| formula | space group | case | theory | remark | result |
|---|---|---|---|---|---|
| W | Pm-3n | Ir on W's site, the lowest of the inequivalent sites | RPBE on r2SCAN geometries | not checked against measurements | dissolution energy of Ir, referenced to bulk Ir -0.49 eV |
| MoP | P-6m2 | V_Mo–C complex, 3 P and 1 Mo around C, counting Mo vacancy formation relative to pure Mo, C supplied by CH4 with loss of H2 | RPBE on rescaled r2SCAN geometries | not checked against measurements | solution energy E_sol excluding zero-point energy 5.64 eV; impurity solution energy after r2SCAN zero-point correction 5.12 eV |
| Al3Ni2 | P-3m1 | Zr_{Ni} center | r²SCAN | not checked against measurements | heat of solution of zirconium (references: bulk Zr and bulk Ni) 2.78 eV |
| AuAl2 | Fm-3m | Li on Al's site | r²SCAN | not checked against measurements | heat of solution of lithium (references: bulk Li and bulk Al) 0.24 eV |